{"formula": "aluminum oxide (Al2O3)", "sg": "R3m", "case": "+2.4% (10-10) biaxial strain", "xc": "DFT (PBEsol)", "energy relative to the unstrained cell [meV/atom]": 10.81, "mean in-plane stress, positive in tension [GPa]": 7.757}
{"formula": "ceria (cerium dioxide)", "sg": "Fm-3m", "case": "-2.4% (001) biaxial strain", "xc": "PET-OMat-S (machine-learned potential)", "energy relative to the unstrained cell [meV/atom]": 19.04, "mean in-plane stress, positive in tension [GPa]": -9.579}